DFT results

Within ωB97X-D3(BJ), the product complex of the gas-phase ligand exchange Nb((CH3)3CN)(N(CH3)2)3 + BCl3 → Nb((CH3)3CN)(N(CH3)2)2Cl + BCl2N(CH3)2 (singlet) is found to have a B-N distance (bond that the reaction forms) of 1.57 Å and a B-N Mayer bond order (bond that the reaction forms) of 0.83.